At the r²SCAN level, F5 In1 Nb1 in #74 shows a shortest Nb–F distance of 1.90 Å and a shortest In–F distance of 2.40 Å.